Simulation summary

crystal  symmetry  system  theory  vibrational quantum of S for the lower of two modes orthogonal to the reaction coordinate (rigid host) [meV]  higher S vibrational frequency ħω normal to the jump path in a rigid host lattice [meV]
Ru2Al3  I4/mmm  S migration by the interstitial mechanism, at the highest saddle for diffusion within the (001) plane, S next to 3 Al and 2 Ru, host Al displaced off the lattice sites  r²SCAN  60  68